Calculated properties

Within transition-state theory on rev-vdW-DF2//r²SCAN+rVV10 (no better than guessing on published processes), the initial uptake of dicarbonyl(methylcyclopentadienyl)(nitrosyl)molybdenum after the inhibitor acetic acid (100 Pa; a full layer wherever it stays) on bare Mo(110) versus amorphous Si3N4 with surface densities of 4.3 nm⁻² NH2 and 4.3 nm⁻² NH (gas-phase precursor at a pressure of 10 Pa) (remark: this method missed its lab check on sticking probabilities; first steps on ideal surfaces, not a film's selectivity; one patch of a glass that a learned potential made; the slab has a lower form; this approach missed its lab check on selectivity; uptake on Si3N4 may be too high) is found to have a log10 of the ratio of the uptake rate on Mo(110) to that on Si3N4 at 150 °C of 20.5.